Calculated properties

[r²SCAN] Ba₃CrO₆ (barium chromium oxide) in Cmc2₁: refractive index for light polarized along the a axis = 1.968, n (E ∥ b) = 1.892, refractive index for light polarized along the c axis = 2.125
[r²SCAN] MgZn₂MoN₄ (magnesium zinc molybdenum nitride) in I4̄2m: refractive index n_⊥ for polarisation normal to c = 2.472, refractive index for light polarized along the c axis = 2.671
[r²SCAN] Bi₃InS₆ (bismuth indium sulfide) in Cmc2₁: refractive index for light polarized along the a axis = 3.383, n (E ∥ b) = 3.294, refractive index for light polarized along the c axis = 3.363
[r²SCAN] AgAlTeS in I2₁2₁2₁: refractive index for light polarized along the a axis = 2.526, n (E ∥ b) = 2.599, refractive index for light polarized along the c axis = 2.541
[r²SCAN and r²SCAN+rVV10] KLaGeSe4 in P21: refractive index for light polarized at θ = 3° from z and φ = 0° from x = 2.097, n (E ∥ b) = 2.407, refractive index for light polarized at θ = 87° from z and φ = 180° from x = 2.417
[r²SCAN and r²SCAN+rVV10] SrAg₂SiSe₃S in P1: refractive index for light polarized at θ = 53° from z and φ = 146° from x = 2.416, refractive index for light polarized at θ = 37° from z and φ = −29° from x = 2.589, refractive index for light polarized at θ = 88° from z and φ = −122° from x = 2.678
[r²SCAN] Zn₂InSbO₆ in R3: refractive index n_⊥ for polarisation normal to c = 2.085, refractive index for light polarized along the c axis = 2.050
[r²SCAN] Sr₅CaAl₂O₈F₂ in Fmm2: refractive index for light polarized along the a axis = 1.791, n (E ∥ b) = 1.785, refractive index for light polarized along the c axis = 1.791
[r²SCAN] NaSr₃Be₃(BO₃)₃F₄ in R3m: refractive index n_⊥ for polarisation normal to c = 1.595, refractive index for light polarized along the c axis = 1.540
[r²SCAN] matteuccite (NaHSO₄·H₂O): refractive index for light polarized at θ = 35° from z and φ = 0° from x = 1.439, n (E ∥ b) = 1.464, refractive index for light polarized at θ = 55° from z and φ = 180° from x = 1.487; vs expt.: refractive index 1.47 (at 589 nm, greatest principal value, 298 K)
[r²SCAN and r²SCAN+rVV10] Ba₂MgSb₂ (barium magnesium antimonide) in Cmc2₁: refractive index for light polarized along the a axis = 2.993, n (E ∥ b) = 2.879, refractive index for light polarized along the c axis = 2.955
[r²SCAN] BaSrNF in R3m: refractive index n_⊥ for polarisation normal to c = 2.304, refractive index for light polarized along the c axis = 1.970
[r²SCAN] Mg₂ZnSeS₂ in Cmc2₁: refractive index for light polarized along the a axis = 2.092, n (E ∥ b) = 2.100, refractive index for light polarized along the c axis = 2.131
[r²SCAN and r²SCAN+rVV10] NH4TiOF3 in Pma2: refractive index for light polarized along the a axis = 2.070, n (E ∥ b) = 1.628, refractive index for light polarized along the c axis = 1.614
[r²SCAN] CsTbSiS4 in P212121: refractive index for light polarized along the a axis = 2.162, n (E ∥ b) = 2.121, refractive index for light polarized along the c axis = 1.953
[r²SCAN] YAl₂N₃ (yttrium aluminum nitride) in Cmc2₁: refractive index for light polarized along the a axis = 2.265, n (E ∥ b) = 2.237, refractive index for light polarized along the c axis = 2.241
[r²SCAN] La₂Bi₂Ti₃O₁₂ (lanthanum bismuth titanium oxide) in Fmm2: refractive index for light polarized along the a axis = 2.408, n (E ∥ b) = 2.357, refractive index for light polarized along the c axis = 2.414
[r²SCAN] CsLaP4O12 in P21: n (E ∥ b) = 1.556, refractive index for light polarized at θ = 6° from z and φ = 0° from x = 1.557, refractive index for light polarized at θ = 84° from z and φ = 180° from x = 1.563
[r²SCAN] AlGeP in P3m1: refractive index n_⊥ for polarisation normal to c = 3.156, refractive index for light polarized along the c axis = 3.077
[r²SCAN] AgZn₃InS₅ (silver zinc indium sulfide) in P1: refractive index for light polarized at θ = 64° from z and φ = −86° from x = 2.396, refractive index for light polarized at θ = 27° from z and φ = 113° from x = 2.399, refractive index for light polarized at θ = 83° from z and φ = 8° from x = 2.417
[r²SCAN] CuAu-ordered Ga₀.₅Al₀.₅As in P4̄m2: refractive index n_⊥ for polarisation normal to c = 3.120, refractive index for light polarized along the c axis = 3.118
[r²SCAN] ZnTeO₄ in Pnc2: refractive index for light polarized along the a axis = 2.086, n (E ∥ b) = 2.140, refractive index for light polarized along the c axis = 2.151
[r²SCAN] Sc3AsO7 in C2221: refractive index for light polarized along the a axis = 2.107, n (E ∥ b) = 2.117, refractive index for light polarized along the c axis = 2.110
[r²SCAN] BaAg₂ZrS₄ (barium silver zirconium sulfide) in I222: refractive index for light polarized along the a axis = 2.589, n (E ∥ b) = 2.562, refractive index for light polarized along the c axis = 2.509
[r²SCAN] Na₂BaSi₂O₆ in P2₁: refractive index for light polarized at θ = 77° from z and φ = 180° from x = 1.605, n (E ∥ b) = 1.617, refractive index for light polarized at θ = 13° from z and φ = 0° from x = 1.626
[r²SCAN] Ba₃Er₄O₉ (barium erbium oxide) in R32: refractive index n_⊥ for polarisation normal to c = 1.969, refractive index for light polarized along the c axis = 2.001
[r²SCAN] Cd₄OS₃ in Pmn2₁: refractive index for light polarized along the a axis = 2.349, n (E ∥ b) = 2.359, refractive index for light polarized along the c axis = 2.381
[r²SCAN] CdZn₄Se₄S in Imm2: refractive index for light polarized along the a axis = 2.497, n (E ∥ b) = 2.497, refractive index for light polarized along the c axis = 2.501
[r²SCAN] BaCu2F8 in C2: refractive index for light polarized at θ = 76° from z and φ = 0° from x = 1.717, n (E ∥ b) = 1.884, refractive index for light polarized at θ = 14° from z and φ = 180° from x = 2.003
[r²SCAN and r²SCAN+rVV10] SrSn₃Se₄ (strontium tin selenide) in Pm: refractive index for light polarized at θ = 5° from z and φ = 180° from x = 3.380, refractive index for light polarized at θ = 85° from z and φ = 0° from x = 3.673, n (E ∥ b) = 3.886
[r²SCAN] Zn₃InAlSe₆ (zinc indium aluminum selenide) in R3: refractive index n_⊥ for polarisation normal to c = 2.489, refractive index for light polarized along the c axis = 2.521
[r²SCAN and r²SCAN+rVV10] Ba₂SnS₄ (barium tin sulfide) in Ama2: refractive index for light polarized along the a axis = 2.174, n (E ∥ b) = 2.125, refractive index for light polarized along the c axis = 2.211